TASK gives near-interfacial V_O defect containing 2 added H atoms, a-SiO₂ on a-InGaZnO₄ (distance from interface 2 into the amorphous InGaZnO₄: 2.2 Å) (remark: one site in one model; the glass itself may hold the carrier; the passivant doesn't stay bonded at the defect; a nearby site is lower; a lower state of another sort isn't counted; includes a wider rearrangement of the stack; an unsure charge correction; the same calculation in HSE06 missed its lab check) a +4/+2 trap level above the valence band edge of amorphous InGaZnO₄ of 1.94 eV.